PBEsol gives the (001) surface of CsI4 in P21/c (10.2 Å film) a CBM depth below vacuum of 3.73 eV.

PBEsol predicts that the (110) surface of Sn2OFBr in Cmme (slab thickness = 5.1 Å) has a CBM depth below vacuum of 2.84 eV.

LDA predicts that the (001) surface of KGeTe3 in P-1 (slab thickness = 19.6 Å) has a CBM depth below vacuum of 3.75 eV.

PBEsol+D3(BJ) gives the (11-20) surface of cesium potassium cadmium phosphide CsKCd2P2 in P-3m1 (slab thickness = 6.6 Å) a CBM depth below vacuum of 3.08 eV.